Computed values

binary-encounter-Bethe (BEB) theory on Hartree-Fock orbitals with an ωB97M-V threshold gives gaseous Ni(PF3)4 (name: tetrakis(trifluorophosphine)nickel) (remark: not checked against measurements; its ionization threshold is unsure; Hartree-Fock's electronic state may differ from DFT's) a maximum total EI cross section of 22.1 Å² and an incident electron energy at maximum ionization cross section of 124 eV. LDA on r2SCAN geometries gives the γ-line for a rigid shift of 1/6[11-2] on the (111) plane of cubic gallium(III) phosphide (F-43m, #216) (in the glide set, with 2×10²⁰ free electrons per cm³) (remark: not checked against measurements) an unstable stacking fault energy γ_usf with relaxation only normal to the slip plane of 1471 mJ/m² and a generalized stacking fault energy (GSFE) at the end of the slip path, relaxed only normal to the fault plane of 38.9 mJ/m². rev-vdW-DF2 predicts that hydrogen abstraction from CH3CH2OH* by hfac* yielding CH3CH2O* and Hhfac* on the (111) face of rhodium (Hhfac: hexafluoroacetylacetone (enol), hfac: hexafluoroacetylacetonate) (remark: not checked against measurements) has a Δ_rE for separately adsorbed species of -0.17 eV. PBE0-D3(BJ)//ωB97X-D3(BJ) gives the exit-channel complex of the gas-phase CrO2Cl2 + AlH3 → CrH(O)2Cl + AlH2Cl ligand exchange (singlet) (remark: not checked against measurements) a H(298 K) − ΣH(free reactants, 298 K) of -216.0 kJ/mol. r2SCAN+rVV10 predicts that antipolar orthorhombic (Pbca) HfO2 doped with 3.12 cat.% Mn, charge-compensated by oxygen vacancies on 1.56% of the O sites (stress-free, one quasi-random Hf31MnO63 cell) (remark: not checked against measurements) has a pseudocubic short-axis length of 4.989 Å, a length of the middle pseudocubic axis of 5.060 Å and a longest edge of the pseudocubic cell of 5.217 Å. rev-vdW-DF2//r2SCAN+rVV10 gives hydroxylated β-Ga2O3(010) (5.8 terminal and 5.8 bridging OH/nm²) after adsorption of 0.7 HCl/nm² (1.37 nm² cell) a change in the vacuum level from the unmodified surface, with potentials aligned deep in the slab of 0.27 eV. HSE06//r2SCAN+rVV10 predicts that the removal of one surface atom as HfCl4(g) on hydroxylated monoclinic HfO2(-111) with 2.3 terminal and 2.3 bridging OH per nm², after adsorption of 4.6 HCl per nm² (1.31 nm² cell) (remark: not checked against measurements; an upper bound) has a lowest removal energy found among the sites, with any ligands supplied by the surface of 5.14 eV. r2SCAN + Boltzmann transport with a constant mean free path gives tetragonal LaIr2As2 (P4/nmm, #129) (r2SCAN structure) (remark: not checked against measurements) a transverse orbital magnetoresistance ratio averaged over three axes for field times mean free path of 100 T nm of 1.6 %, a transverse orbital magnetoresistance ratio averaged over three axes for field times mean free path of 1000 T nm of 34 %, a three-axis-averaged longitudinal orbital magnetoresistance at Bλ = 100 T·nm of 0.48 % and a three-axis-averaged longitudinal orbital magnetoresistance at Bλ = 1000 T·nm of 9.3 %. r2SCAN+rVV10 predicts that AlCl3 adsorption on clean P4_2/mnm GeO2(110) (coverage 0.93 per nm², intact) (remark: not checked against measurements; depends on the slab's thickness; counts from the monomer, though the vapour can be largely dimers) has an electronic adsorption energy ΔE_ads, exothermic negative of -2.70 eV. B3LYP-D4/C-PCM gives the aqueous cleavage of the Si-Si bond of SiH-Si at a corner of a ten-atom cage cut from silicon and capped with H, as on a (111) face (a cluster model of silicon) by water (3 further explicit waters, in pure water, associative path) (remark: this method missed its lab check) a free-energy increase ΔG at 25 °C between the two states identified by ωB97M-V as setting the barrier of 156.3 kJ/mol. HSE06 on r2SCAN geometries predicts that a Zn atom (bonded to 4 O at 1.89 to 2.01 Å) in amorphous InGaZnO4 of low density (5.24 g/cm³) (defect-free, quenched sample 8) (remark: such values missed their lab check; a learned potential made the glass) has a ⁶⁷Zn quadrupole coupling C_Q (eQV_zz/h) of 22.6 MHz. rev-vdW-DF2 predicts that the reaction Ni(tmeda)Cl2* + H* → Ni(tmeda)Cl* + HCl* on Ni-terminated δ-Ni2Si(100) (axes b < a < c) (tmeda: tetramethylethylenediamine) (remark: this method puts whole depositions too far uphill) has a Δ_rE for separately adsorbed species of -0.30 eV. RPBE at r2SCAN's lattice predicts that S on N's site next to interstitial H in wurtzite GaN (P63mc) (charge 0, Cs symmetry, local vibrational mode: the highest of 3, mainly a stretch of Ga-H) has a harmonic vibrational frequency of 1810 cm-1. r2SCAN+rVV10 predicts that Au adatom on pristine freestanding monolayer h-BN (remark: not checked against measurements) has an activation energy for penetration of the sheet from the site where it lands of 8.14 eV. PBE0-D3(BJ)//ωB97X-D3(BJ) predicts that F⁺ fragment ion production via e⁻ + SiF3Br → SiF2Br + F⁺ + 2e⁻ in the gas phase (remark: not checked against measurements) has a thermochemical threshold at 0 K of 23.97 eV. r2SCAN+rVV10 predicts that an adatom of F on free-standing monolayer PdS2 (pentagonal) (remark: not checked against measurements) has an E_form (neutral, from F2 gas) of -1.11 eV.